First-principles data

The (100) facet of cobalt platinum nickel silicide (CoPtNi2Si4) in P2_1/m, #11 (t_film = 7.7 Å) was studied in LDA (remark: doubtful: it includes the strain energy of another functional's geometry), where its surface energy equals 2.0 J/m². Within PBE, Bi substituting for Ge in GeSi7 in R3 (1 in 4) is found to have a density of states within about 0.4 eV of the Fermi level of 0.192 states/eV per atom. Ge2SiN4(010) surface in P2_1/m, #11 (t_film = 7.6 Å) was studied in HSE06@PBE, where its theoretical band gap equals 2.1 eV. Within PBEsol, Cd8Zn4Se3S5Te4 in P1, #1 is found to have a theoretical band gap of 0.6 eV.